First-principles data

| crystal | space group | case | theory | wavenumber of the lowest-lying optical phonon at the Brillouin zone centre (negative if imaginary) [cm⁻¹] |
|---|---|---|---|---|
| ordered Sn0.125Si0.375Ge0.5 | #215 | - | GFN1-xTB (tight binding) | 52.32 |
| GaBP2 | R3m | - | MACE-MPA-0 (machine-learned potential) | 118.3 |
| InGa3Se4 | P3m1 | -2.4% uniaxial strain along [11-20] | PBE+D3(BJ) | 18.65 |
| ordered ZnSe0.5Te0.5 | #38 | - | GGA-PBE | -60.74 |
| hcp Re | #194 | - | GGA-PBEsol | 84.03 |
| CdZnSeTe | #160 | +1.6% biaxial strain in the (0001) plane, other dimensions held | Stillinger-Weber (force field) | 68.44 |
| InBNP | #187 | - | rev-vdW-DF2 | -426.9 |
| Co2Ni | #140 | - | EAM (force field) | -47.91 |